a C vacancy near the interface of SiO2 on the polar faces of 4H-SiC, 3.8 Å into the 4H-SiC from interface 1, the Si face, (0001), of 4H-SiC against SiO2, at a site bonded to 4 Si
functional: HSE06 hybrid DFT
remark: one site in one model; this method missed its lab check; includes rebonding
vertical level above valence band of 4H-SiC (charge 0 to -1): 3.20 eV
relaxation energy after the vertical transition (charge 0 to -1): 0.61 eV
vertical level above valence band of 4H-SiC (charge -1 to 0): 1.77 eV
relaxation energy after the vertical transition (charge -1 to 0): 0.82 eV
mass-weighted displacement ΔQ between the charge states (0/-1): 3.0 amu^½ Å

PF adsorbed on Mo(110)
functional: rev-vdW-DF2
remark: this method missed its lab check; some starts fell apart, so it may be short-lived
formation energy (against HF(g), PH3(g) and H2(g)): -2.67 eV

a-InGaZnO (In:Ga:Zn = 5:1:6), In atom (bonded to 6 O; 2.59 Å from the defect) at an O vacancy holding two H (charge +2; as one H on metal and a hydroxyl; the missing O was bonded to 1 In, 1 Ga and 1 Zn; nearest metals Zn at 1.7 Å, Ga at 2.0 Å, In at 2.8 Å, Zn at 3.3 Å and Zn at 3.3 Å)
functional: HSE06 on r²SCAN geometries
remark: such values missed their lab check, which had only other elements; a learned potential made the glass
quadrupole coupling C_Q of ¹¹⁵In: -96 MHz

free-standing (101) slab of tetragonal (P42/nmc) Hf0.5Zr0.5O2 with 3 cation layers, planes indexed in a 3.6 × 3.6 × 5.2 Å lattice, alternating hafnium and zirconium planes, 2 F replacing oxygen at each of 4 site(s) per 45 Å² per face
functional: r²SCAN+rVV10
remark: not checked against measurements; the film left that phase as it relaxed, and what it became depends on the search; the phase may yet survive in DFT
spacing between cation layers 1 and 2 (counted from the face with the higher vacuum level): 3.095 Å
spacing between cation layers 2 and 3 (counted from the face with the higher vacuum level): 3.133 Å

gas-phase dissociation SiH3(dmp) → SiH2(dmp) + H, dmp: 3-dimethylaminopropyl
functional: CCSD(T)//ωB97X-D3(BJ)
remark: not checked against measurements
bond dissociation energy at 0 K: 3.85 eV

In2O3 in the amorphous state, In atom (bonded to 5 O; 2.90 Å from the defect) at interstitial H (charge +1; as a hydroxyl; nearest metals In at 2.7 Å, In at 2.7 Å, In at 2.7 Å, In at 2.8 Å and In at 2.9 Å)
functional: LAK on r²SCAN geometries
remark: such values missed their lab check, which had only other elements; a learned potential made the glass
quadrupole coupling C_Q of ¹¹⁵In: -87 MHz

gas-phase dissociative electron attachment e⁻ + Sc(MeCp) → Sc + MeCp⁻
functional: PBE0-D3(BJ)//ωB97X-D3(BJ)
remark: not checked against measurements
thermochemical threshold energy at 0 K: 2.12 eV

4H-carborundum, V_C-H_i pair, 4H polytype, charge -1, C1 symmetry, local vibrational mode: the highest of 2, an asymmetric Si-H-Si stretch
functional: PBEsol at r²SCAN's lattice
remark: rough, as the stretch pulls hard on its neighbours
harmonic wavenumber (96-site cell): 1594 cm-1

H-terminated Si(100)-(2×1) (one H per dimer atom), ordered monolayer of the alkene C8H7F9 (Si-H* + R-CH=CH2 → Si-CH2CH2R*, R = 1H,1H,2H,2H-perfluorohexyl), 2.26 × 10¹⁴ molecules/cm², 2 per cell
functional: rev-vdW-DF2
remark: this kind of calculation missed its lab check; such tilts were far too large
mean tilt of the tails from the surface normal: 63 degrees

*SiCl3I → *SiCl2I + *Cl on Mo3Si(110) (Si-terminated)
functional: RPBE//rev-vdW-DF2
remark: not checked against measurements; an adsorbed state has a lower form, perhaps behind a barrier
reaction energy (each species adsorbed separately): -0.98 eV

gas-phase complex formed between NbF5 and (CH3)3CNH2 before protolysis releases HF and leaves Nb((CH3)3CNH)F4, S = 0
functional: PBE0-D3(BJ)//ωB97X-D3(BJ)
remark: not checked against measurements
enthalpy at 298 K relative to the separated reactants: -125.2 kJ/mol

the intermediate in the aqueous cleavage of the Si-O bond of Si(OH)-O at a bridgehead of the cage Si(OSiH2O)3SiH (a cluster model of SiO2) by H3PO4, 3 further explicit waters, etchant at 1 mol/L, associative path; at this point: adduct
functional: B3LYP-D4/C-PCM
Si-O distance (bond to the leaving group): 1.745 Å

amorphous Ga-Zn oxide (Ga:Zn = 2:1), O atom (bonded to 3 Ga; 3.75 Å from the defect) at interstitial H (charge +1; as a hydroxyl; nearest metals Zn at 2.2 Å, Zn at 2.4 Å, Zn at 2.5 Å, Ga at 2.7 Å and Zn at 2.9 Å)
functional: r2SCAN meta-GGA
remark: not checked against measurements; a learned potential made the glass; without the cell's charged background, about 0.2 eV higher per unit of positive charge; with the core hole its sign may differ
initial-state O 1s binding-energy shift (relative to its element's mean in the defect-free film): 0.39 eV
initial-state O 1s binding-energy shift (relative to the same atom without the defect): -0.03 eV

amorphous InGaZnO4, In atom (bonded to 5 O at 2.09 to 2.24 Å), defect-free, quenched sample 1
functional: r²SCAN with semicore states
remark: such values missed their lab check, which had only other elements; a learned potential made the glass
quadrupole coupling C_Q of ¹¹⁵In: 351 MHz

the gas-phase reaction NbF5 + NH3 → NbF4(NH2) + HF
functional: PBE0-D3(BJ)
remark: not checked against measurements
reaction enthalpy at 298 K: 52.5 kJ/mol
reaction entropy at 298 K and 1 bar: 0 J/(mol K)

GaN in the flat-layer P6_3/mmc-type hexagonal structure (planarity imposed), 8.33% of cation sites occupied by Lu, unstressed, disorder represented by a single Ga44Lu4N48 quasirandom cell
functional: DFT-LDA
remark: not checked against measurements
energy relative to the wurtzite phase: 408.4 meV per formula unit

gallium(III) nitride, point defect O_i, charge 0, Cs symmetry, local vibrational mode: the highest of 3, mainly a stretch of N-O
functional: PBEsol at r²SCAN's lattice
harmonic wavenumber: 1017 cm-1

Ru (0001), bare, tetrakis(tert-butoxo)hafnium adsorbed on a full inhibitor layer of ethanol (bound by EtOH → C2H5O* + ½ H2; 5.7 per nm²), less one molecule per cell,, in-plane cell area 1.57 nm²
functional: transition-state theory on optB88-vdW//r²SCAN+rVV10
remark: not checked against measurements; with estimated vibrations
log10 of the rate constant of molecular desorption in s⁻¹ (150 °C): 8.1
log10 of the rate constant of molecular desorption in s⁻¹ (250 °C): 10.6
log10 of the rate constant of molecular desorption in s⁻¹ (350 °C): 12.2

atomic H adsorbed on W(110)
functional: rev-vdW-DF2
net Bader charge on the adsorbate: -0.46 e
work function change on adsorption (one adsorbate per 1.14 nm²): -0.01 eV
highest harmonic wavenumber of the adsorbate: 1215 cm-1

monoclinic hafnium dioxide (#14), point defect P_Hf, M_tot = 0 μ_B at q = +1, M_tot = 1 μ_B at q = 0, metastable state at q = 0
functional: HSE06 hybrid DFT
remark: one charge is never the lowest (negative U); such energies were too low in their lab check
vertical photoionization energy (electron release from charge 0): 1.84 eV

Ru interstitial in a-Mo2C, largest interstitial voids as initial sites, relaxed, arithmetic mean over sites
functional: PBEsol on r²SCAN geometries
remark: the same calculation in r2SCAN missed its lab check; a learned potential made the glass; single hops understate the barrier to diffusion
barrier of the easiest single hop: 2.33 eV
solution energy at the easiest hop's saddle (against bulk Ru): 3.13 eV

freestanding ZrO2 membrane with (010) faces and 5 cation layers, derived from the monoclinic P21/c polymorph, zero adsorbate coverage
functional: one-shot HSE06 on r²SCAN+rVV10 orbitals and geometries
remark: not checked against measurements; it may have no barrier to the lower form; only metastable
surface energy (mean of both faces): 1.63 J/m2
energy relative to the bulk monoclinic (P21/c) phase: 545.9 meV per cation

loss of H⁺ from the neutral complex [Si(C2H3O2)2(OH)2(H2O)] to give [Si(C2H3O2)2(OH)3]⁻ in water, ligand, in any protonation state: acetate
functional: r²SCAN-D4/SMD//B3LYP-D4 with 12 explicit outer waters
remark: the same calculation in ωB97M-V/SMD missed its lab check; the method's mean absolute error on like measurements is 2.6 log units
pKa at 25 °C: -3.6

the gas-phase dissociative ionization e⁻ + Ge(dmamp) → Ge + dmamp⁺ (rearranged) + 2 e⁻, dmamp: 1-dimethylamino-2-methyl-2-propoxo
functional: r²SCAN-D4//ωB97X-D3(BJ)
remark: not checked against measurements; an atom's spin-orbit lowering may be too small
thermochemical threshold energy at 0 K: 9.10 eV

gaseous Al(OiPr)3⁻, doublet, anion of: triisopropoxoaluminium
functional: ωB97X-D3(BJ)
zero-point energy: 8.026 eV

nickel zinc antimonide (NiZnSb) (#216), (001) single crystal, in-plane transport perpendicular to [110], fully diffuse surface scattering (p = 0)
functional: r²SCAN + a Boltzmann size-effect model
remark: not checked against measurements; its bulk resistivity comes from a calculation that missed its lab check
thin-film resistivity at 295 K (5 nm thick): 16.3 μΩ cm
thin-film resistivity at 295 K (10 nm thick): 12.3 μΩ cm
thin-film resistivity at 295 K (20 nm thick): 10.0 μΩ cm

*CH2CC → *CHCC + *H on NbSi2(10-12) (Si-terminated)
functional: harmonic transition-state theory on optB88-vdW//rev-vdW-DF2
remark: the same calculation in rev-vdW-DF2 missed its lab check on barriers
log10 of the forward rate constant in s⁻¹ (200 °C): 5.0
log10 of the forward rate constant in s⁻¹ (300 °C): 6.4
log10 of the forward rate constant in s⁻¹ (400 °C): 7.4

gaseous RuOF4⁻, doublet, anion of: tetrafluorooxoruthenium
functional: PBE0-D3(BJ)//ωB97X-D3(BJ)
remark: a ground state's spin is unsure
electronic energy of the quartet relative to the doublet: -0.02 eV

wet-etch step in which aqueous F⁻ breaks the Ge-Si bond of the SiGe cluster model Ge(SiH3)F2-SiH3, extra explicit waters: 3, etchant: 1 M, mechanism: associative
functional: ωB97M-V/SMD//B3LYP-D4
remark: this method missed its lab check; the change with temperature is unreliable; B3LYP-D4 and ωB97M-V disagree, so the saddle may be misplaced; ωB97M-V's barriers for Ge and SiGe are far above those from measured etch rates
Gibbs energy barrier at 80 °C (largest rise from the reactants or any minimum reached first): 142.2 kJ/mol
log10 of the Eyring rate per bond in s⁻¹ (80 °C, 1 mol/L of etchant): -8.2

Al(CH3CH(CH2)CH3)2(CH2CHCH2) adsorbed on Al/Rh-terminated RhAl(110)
functional: detailed balance with unit sticking on RPBE//rev-vdW-DF2
remark: the same calculation in rev-vdW-DF2 missed its lab check on binding energies; a bond is so stretched that an adsorbate may be little more than its pieces
log10 of the desorption rate constant in s⁻¹ (200 °C): 10.8
log10 of the desorption rate constant in s⁻¹ (300 °C): 12.2
log10 of the desorption rate constant in s⁻¹ (400 °C): 13.2

bare NiSi(010), in the setting Pnma, whose b is the shortest axis, surface Ni atom (bonded to 4 Si, and to Cl of the adsorbate; 0.3 Å above the adsorbate-free surface's top heavy atom) beside intact adsorbed HfCl4, coverage 0.89 per nm²
functional: RPBE ΔSCF on r²SCAN+rVV10 geometries
remark: its lab check passed, but had no case like this; the thin slab distorts; the surface is metastable, as it has a lower form
core-level Ni 2p3/2 binding-energy shift (relative to the substrate's own line): -0.82 eV

bond scission of adsorbed BHCl that gives BCl* and H* on rhodium (211)
functional: harmonic transition-state theory on rev-vdW-DF2
remark: this method missed its lab check on barriers
log10 of the backward rate constant in s⁻¹ (300 °C, per site at unit coverages): 8.4